First-principles data

Within HSE06, Mo4AlSiN2 (P-6m2) is found to have a calculated E_g of 0.00 eV.